Computed values

Y3MnNi8 (R3m) by DFT-r2SCAN -> volume 14.3 Å³/atom